DFT results

ScRh₄CuIn₂ (No. 123)
functional: r2SCAN
B0: 175 GPa